First-principles data

[DFT-r2SCAN] cupromolybdite (Cu3Mo2O9): me*[001] = 16 m_0, electron effective mass along the a axis = 35 m_0
[DFT-HSE06] CaB12C2 (Imma, orthorhombic): computed min. direct gap = 2.60 eV, computed E_gap with SO coupling = 2.23 eV
[DFT-r2SCAN] NaRe2O2F6 (C2/m, monoclinic): Re–O nearest-neighbor distance = 1.85 Å, Re–F nearest-neighbor distance = 1.90 Å, Na–F nearest-neighbor distance = 2.22 Å
[DFT-r2SCAN] La3Zn2In (Cmmm, orthorhombic): atomic volume = 28.1 A^3/atom
[DFT-r2SCAN] CaNiCu2Ga4 (R-3m): free-carrier plasma frequency = 5.67 eV, square root of the mean-square Fermi velocity = 7.93 ×10⁵ m/s, ρ·λ = 12.6 ×10⁻¹⁶ Ω m², minimum plasma energy ħω_p = 1.53 eV, highest plasma frequency ωp in any direction = 6.86 eV, resistivity scaling figure of merit ρλ for the best axis = 8.74 ×10⁻¹⁶ Ω m²
[DFT-HSE06] KYTeS (R3m, rhombohedral): computed VBM–CBM gap = 1.99 eV
[DFT-r2SCAN] TaGe (Immm, orthorhombic): ρ × λ (worst axis) = 41.4 ×10⁻¹⁶ Ω m²
[r2SCAN+rVV10] Cs3Hg2Cl2F5 (I4/mmm, tetragonal): single-crystal elastic constant C11 = 60.1 GPa, single-crystal elastic constant C12 = 28.6 GPa, single-crystal elastic constant C13 = 17.9 GPa, single-crystal elastic constant C33 = 55.8 GPa, single-crystal elastic constant C44 = 3.5 GPa, single-crystal elastic constant C66 = 22.3 GPa
[DFT-r2SCAN] BaYCuTe3 (Cmcm): bandgap (r2SCAN, SOC not included) = 0.78 eV
[r2SCAN+SOC] (C6H10N2)(ClO4)2 (P-1, triclinic): valence-band spin-splitting energy = 0.00 meV, α (VB spin splitting) = 0.00 eV Å, magnitude of the conduction-band spin splitting = 0.00 meV, spin-splitting strength α in the conduction band = 0.00 eV Å
[DFT-r2SCAN] PrMgNi4 (F-43m, cubic): atomic volume = 14.7 A^3/atom
[r2SCAN+U] Li5CrCl8 (Cmmm): me* = 4.70 m_0
[DFT-r2SCAN] WFeRh2 (I4/mmm, tetragonal): Fermi-level density of states g(EF) in the presence of SOC = 0.57 per eV per atom, spin-orbit-corrected cohesive energy E_coh = 5.84 eV per atom
[r2SCAN+rVV10] W2Te3Se (Pm, monoclinic): single-crystal elastic constant C44 = 8.0 GPa, single-crystal elastic constant C55 = 8.4 GPa, single-crystal elastic constant C66 = 61.8 GPa, single-crystal elastic constant C15 = 3.0 GPa, single-crystal elastic constant C25 = -3.6 GPa, single-crystal elastic constant C35 = 0.0 GPa
[DFT-r2SCAN] Hf2ZrIr (Cmcm, orthorhombic): optical dielectric constant (real part, 633 nm) = -0.59, optical dielectric constant (imaginary part, 633 nm) = 20
[DFT-HSE06] Ta2Ni3S8 (Pbam, orthorhombic): computed min. direct gap = 1.25 eV, computed E_gap with SO coupling = 1.09 eV, computed smallest direct gap including spin–orbit coupling (SOC) = 1.25 eV